Calculated properties

Compound & Space group & Case & Functional & Activation energy for sodium vacancy hopping [eV] \\
\hline
NaRhGeO4 & P4122 & ion: Na, by: vacancy, directions: 1 & r2SCAN (on a learned potential's structures, which DFT didn't relax again where its forces were small, with any size correction from that potential's own relaxations) & 0.16 \\